First-principles data

r2SCAN meta-GGA gives Cl_P in cubic InP in #216 (charge state +2) a d_Cl–In (2 nearest In) of 2.89 angstrom, a longitudinal force constant Φ_L(Cl–In) for the 2 In atoms nearest to Cl of 0.0 eV/Å², a Cl–In distance (3rd to 4th nearest In atoms) of 2.89 angstrom and a Cl–In stretching force constant for the 3rd to 4th nearest In atoms of 0.0 eV/Å².